Calculated properties

- MgBeCd4S6 (space group Cm), lattice fixed to that of MgBeHg4S6: DFT-PBEsol calculated minimum vertical band gap 1.734 eV
- BaCaPb (space group Pnma), P = 1 GPa: DFT-HSE06 calculated minimum vertical band gap 0.670 eV
- Na3TeF (space group Pm-3m): DSH calculated minimum vertical band gap 4.212 eV
- Ta2N2SO (space group P-1): DFT-r2SCAN calculated minimum vertical band gap 0.929 eV
- MgCd2Te3 (space group Imm2): DFT-PBEsol calculated minimum vertical band gap 1.192 eV
- Sn2SeTe (space group Pmn2_1), +2.4% axial strain in the [100] direction: GW (G0W0@HSE06) calculated minimum vertical band gap 1.061 eV
- Ba4Zn2PNAs2 (space group Pm), -1% biaxial strain in the (001) plane: r²SCAN50 calculated minimum vertical band gap 3.320 eV
- Sr2ZnPBi (space group Cmc2_1): HSE12 calculated minimum vertical band gap 0.492 eV